Simulation summary

InGaZnO4 quenched into the amorphous state at 270 K ps⁻¹, O atom (bonded to 1 In, 1 Ga and 1 Zn; 3.36 Å from the defect) at interstitial H (charge -1; as a hydroxyl; nearest metals Zn at 2.1 Å, Ga at 2.3 Å, Ga at 2.5 Å, In at 2.9 Å and In at 3.2 Å) by r2SCAN meta-GGA (remark: such values missed their lab check; a learned potential made the glass; metals trap two of the electrons, and in HSE06 such forms are almost never as stable as charge +1; includes a lasting rearrangement of the glass) => quadrupole coupling C_Q of ¹⁷O 3.89 MHz, field-gradient asymmetry η 0.66